Calculated properties

[RPBE ΔSCF on r2SCAN+rVV10 geometries] pristine (010) facet of Pnma NiSi (smallest lattice constant b), N atom (bonded to H, C and Si) of intact adsorbed SiH2(NHtBu)2, at a coverage of 0.44/nm² (remark: its lab check passed, but had no case like this; the thin slab distorts; the surface is metastable, as it has a lower form): N 1s binding energy (referenced to the Fermi level, calibrated to one measured line) = 398.59 eV
[PBEsol ΔSCF on r2SCAN+rVV10 geometries] hydroxylated α-Al2O3(0001) surface with 15.3 bridging OH groups per nm², N atom (in a molecule with no bond to the surface; bonded to C and Mo; one of 2 alike) of intact adsorbed Mo(NtBu)2(NMe2)2, at a coverage of 0.73/nm² (remark: its lab check passed, but had no case like this): N 1s BE (vs. E_vac of the adsorbate-free surface, one-point calibration to experiment) = 401.63 eV
[PBEsol ΔSCF on r2SCAN+rVV10 geometries] β-Si3N4(0001) surface with 6.0 NH2 and 6.0 NH groups per nm², surface N atom (bonded to H and Si, and to V of the adsorbate; donating an H bond to N; level with the adsorbate-free surface's top heavy atom) beside the adsorbed product of the step N-H* + VOCl3 → N-VOCl2* + HCl, at a coverage of 0.67/nm² (remark: its lab check passed, but had no case like this; the product may have lower forms; less sure, as electrons probably drifted into a level that the hole pulls down): N 1s BE (vs. E_vac of the adsorbate-free surface, one-point calibration to experiment) = 401.68 eV, N 1s binding energy shift relative to the substrate peak = 1.13 eV
[PBEsol ΔSCF on r2SCAN+rVV10 geometries] low-cristobalite SiO2 (101) facet carrying trimethylsilyloxy groups at 2.4/nm² and OH at 2.4/nm², N atom (in a molecule with no bond to the surface; bonded to 2 C and Sn; one of 3 alike) of intact adsorbed Sn(NMe2)4, at a coverage of 0.61/nm² (remark: its lab check passed, but had no case like this; one of several forms of this termination; at best metastable, as a reacted form is lower): N 1s BE (vs. E_vac of the adsorbate-free surface, one-point calibration to experiment) = 402.95 eV
[HSE06 ΔSCF on r2SCAN+rVV10 geometries] pristine AlN (10-10) facet, N atom (in C8H24N4Ta; bonded to 2 C and Ta; one of 2 alike) of reacted Ta(NMe2)5 (split into C8H24N4Ta (on Al and N) and C2H6N (on Al)), at a coverage of 0.59/nm² (remark: its lab check passed, but had no case like this; other products may be lower): N 1s BE (vs. E_vac of the adsorbate-free surface, one-point calibration to experiment) = 404.48 eV, N 1s binding energy shift relative to the substrate peak = 3.36 eV
[PBEsol ΔSCF on r2SCAN+rVV10 geometries] aminated m-HfO2(001) (3.8 μ-NH2 nm⁻², 3.8 μ-OH nm⁻²), surface N atom (bonded to 2 H and Hf, and to Cl of the adsorbate; 0.5 Å above the adsorbate-free surface's top heavy atom) beside intact adsorbed Cl2, at a coverage of 0.95/nm² (remark: its lab check passed, but had no case like this; the surface is metastable, as it has a lower form; at best metastable, as a reacted form is lower; a bond of the surface opens): N 1s BE (vs. E_vac of the adsorbate-free surface, one-point calibration to experiment) = 402.97 eV
[r2SCAN ΔSCF on r2SCAN+rVV10 geometries] F-covered Si(100)-p(2×1) with all dimers doubly occupied (one F per dimer Si), N atom (in C6H18N3Ti; bonded to 2 C and Ti; one of 3 alike) of reacted Ti(NMe2)4 (split into C6H18FN3Ti (with F from the slab, with no bond to the surface) and C2H6N (on Si)), at a coverage of 0.85/nm² (remark: its lab check passed, but had no case like this; other products may be lower): N 1s BE (vs. E_vac of the adsorbate-free surface, one-point calibration to experiment) = 403.71 eV
[LAK ΔSCF on r2SCAN geometries] amorphous SiO2 film with TiN(001) top and bottom electrodes and 1.7 × 10¹⁴ cm⁻² of extra oxygen, added N atom (bonded to 2 Si at 1.64 to 1.67 Å and 1 Ti at 1.98 Å; 1.9 Å into the amorphous SiO2 from the electrode's outer plane) at N on O's site (1.9 Å into the amorphous SiO2 from the electrode's outer plane) in a stack (remark: atoms' shifts narrowly missed their lab check; one small model of the interface): N 1s BE (vs. E_F, calibrated to one measured line) = 396.23 eV, shift in the nitrogen 1s binding energy from its average in the interior of the electrode in the structure without the defect = -0.94 eV
[PBEsol ΔSCF on r2SCAN geometries] amorphous HfO2 sandwiched between W(110) electrodes with 6.2 additional O atoms/nm², added N atom (bonded to 3 W at 2.00 to 2.16 Å and 1 Hf at 2.10 Å; 1.3 Å outside the electrode's outer plane) at N on O's site (1.3 Å outside the electrode's outer plane) in a stack (remark: atoms' shifts narrowly missed their lab check; one small model of the interface; the stack has a lower, rebuilt form; the oxide's binding energies are probably too high): N 1s BE (vs. E_F, calibrated to one measured line) = 397.14 eV
[r2SCAN ΔSCF on r2SCAN+rVV10 geometries] pristine TiN (100) facet, surface N atom (bonded to 5 Ti, and to Al of the adsorbate; 0.2 Å above the adsorbate-free surface's top heavy atom) beside intact adsorbed AlMeCl2, at a coverage of 0.86/nm² (remark: its lab check passed, but had no case like this): N 1s binding energy (referenced to the Fermi level, calibrated to one measured line) = 397.29 eV, N 1s binding energy shift relative to the substrate peak = 0.07 eV, initial-state component of the N 1s binding energy shift with respect to the substrate line = -0.07 eV, core-hole screening contribution to the N 1s BE shift relative to the substrate signal = 0.14 eV
[RPBE ΔSCF on r2SCAN+rVV10 geometries] bare (110)-oriented tungsten surface, N atom (bonded to H, C and N, and to W of the surface) of intact adsorbed benzotriazole, at a coverage of 0.88/nm² (remark: its lab check passed, but had no case like this): N 1s binding energy (referenced to the Fermi level, calibrated to one measured line) = 400.54 eV
[PBEsol ΔSCF on r2SCAN+rVV10 geometries] bare Ge(100) slab with p(2×2) dimer buckling, N atom (in C6H18N3Zr; bonded to 2 C and Zr; one of 2 alike) of the adsorbed product of the step Zr(NMe2)4 → Zr(NMe2)3* + NMe2*, at a coverage of 0.78/nm² (remark: its lab check passed, but had no case like this; the product may have lower forms): N 1s BE (vs. E_vac of the adsorbate-free surface, one-point calibration to experiment) = 403.24 eV
[r2SCAN ΔSCF] amorphous Al2O3 between TaN(001) electrodes with 4.8 more O per nm², N atom (bonded to 4 Ta at 2.03 to 2.38 Å and 1 La at 2.51 Å; bonded to the added La; in the electrode's outer plane) at La on Ta's site (0.8 Å outside the electrode's outer plane) in a stack (remark: atoms' shifts narrowly missed their lab check; one small model of the interface; the stack has a lower, rebuilt form; includes a wider rearrangement of the stack; atoms move off their sites): N 1s BE (vs. E_F, calibrated to one measured line) = 396.95 eV, shift in the nitrogen 1s binding energy from its average in the interior of the electrode in the structure without the defect = -1.20 eV
[r2SCAN ΔSCF on r2SCAN+rVV10 geometries] bare (110)-oriented tantalum surface, N atom (in C2H6N; bonded to 2 C, and to 2 Ta of the surface) of the adsorbed product of the step Hf(NMe2)4 → Hf(NMe2)3* + NMe2*, at a coverage of 0.81/nm² (remark: its lab check passed, but had no case like this; the product may have lower forms): N 1s binding energy (referenced to the Fermi level, calibrated to one measured line) = 398.59 eV
[PBEsol ΔSCF on r2SCAN geometries] MIM structure with a monoclinic HfO2(010) dielectric and TiN(001) electrodes, N atom (bonded to 1 N at 1.40 Å and 4 Ti at 1.99 to 2.15 Å; 2.4 Å from the defect's centre; 0.4 Å into the electrode from the electrode's outer plane) at interstitial F (2.3 Å into the electrode from the electrode's outer plane) in a stack (remark: atoms' shifts narrowly missed their lab check; one small model of the interface; the stack has a lower, rebuilt form; includes a wider rearrangement of the stack; atoms move off their sites): N 1s BE (vs. E_F, calibrated to one measured line) = 398.29 eV, shift in the nitrogen 1s binding energy from its average in the interior of the electrode in the structure without the defect = 1.03 eV, initial-state term of the N 1s XPS chemical shift, measured from the mean peak position within the electrode of the model without the defect = 0.71 eV, contribution of final-state effects to the nitrogen 1s XPS shift from the mean peak position inside the electrode of the defect-free system = 0.32 eV
[HSE06 ΔSCF on r2SCAN+rVV10 geometries] bare β-Ga2O3 (010) surface, N atom (in C6H18HfN3; bonded to 2 C and Hf, and to Ga of the surface; one of 2 alike) of the adsorbed product of the step Hf(NMe2)4 → Hf(NMe2)3* + NMe2*, at a coverage of 0.73/nm² (remark: its lab check passed, but had no case like this; the surface is metastable, as it has a lower form; the product may have lower forms): N 1s BE (vs. E_vac of the adsorbate-free surface, one-point calibration to experiment) = 404.76 eV
[HSE06 ΔSCF on r2SCAN+rVV10 geometries] pristine GaN (10-10) facet, surface N atom (bonded to 3 Ga, and to O of the adsorbate; 0.2 Å below the adsorbate-free surface's top heavy atom) beside adsorbed atomic O, at a coverage of 1.01/nm² (remark: its lab check passed, but had no case like this): N 1s BE (vs. E_vac of the adsorbate-free surface, one-point calibration to experiment) = 402.65 eV, N 1s binding energy shift relative to the substrate peak = 0.86 eV
[r2SCAN ΔSCF] monoclinic ZrO2(010) between TiN(001) electrodes with 5.5 more O per nm², N atom (bonded to 4 Ti at 1.99 to 2.19 Å; 3.6 Å from the defect's centre; in the electrode's outer plane) at interstitial O (2.5 Å into the monoclinic ZrO2(010) from the electrode's outer plane) in a stack (remark: atoms' shifts narrowly missed their lab check; one small model of the interface; includes a wider rearrangement of the stack; atoms move off their sites): N 1s BE (vs. E_F, calibrated to one measured line) = 396.17 eV, shift in the nitrogen 1s binding energy from its average in the interior of the electrode in the structure without the defect = -1.01 eV
[RPBE ΔSCF on r2SCAN+rVV10 geometries] bare cubic TaN(100), distorted, N atom (bonded to 2 C and Si, and to Ta of the surface; one of 2 alike) of intact adsorbed SiH(NMe2)3, coverage 0.65 per nm² (remark: its lab check passed, but had no case like this; the thin slab distorts; the surface is metastable, as it has a lower form; the slab is probably too thin, so it may be 0.4 eV off; the hole is probably overscreened in this small cell): N 1s binding energy (referenced to the Fermi level, calibrated to one measured line) = 399.51 eV, N 1s binding energy shift relative to the substrate peak = 1.06 eV
[r2SCAN ΔSCF on r2SCAN+rVV10 geometries] hydroxylated monoclinic ZrO2(-111), with 4.5 bridging OH per nm², N atom (bonded to 2 C and Zr, and to Zr of the surface; one of 2 alike) of intact adsorbed ZrCp(NMe2)3, coverage 0.75 per nm² (remark: its lab check passed, but had no case like this; partly dissociated, with a bond stretched by over 18%; a bond of the surface opens): N 1s BE (vs. E_vac of the adsorbate-free surface, one-point calibration to experiment) = 402.48 eV